Within rev-vdW-DF2, the band of the Si-O stretch of OH bonded to Hf and Si (one mode per cell) at the reacting site after the step O-HfBr3* + H → O-HfBr2* + HBr (earlier: HfBr4 binds at O-H and loses Br as HBr) on (101)-oriented alpha-cristobalite SiO₂ with 4.9 Q3 Si-OH surface sites per nm² (A_cell = 1.6 nm²) (remark: such values missed their lab check in r2SCAN+rVV10; the product may have lower forms; less sure, as it couples to atoms that were held) is found to have a ν̃_harm of 776 1/cm.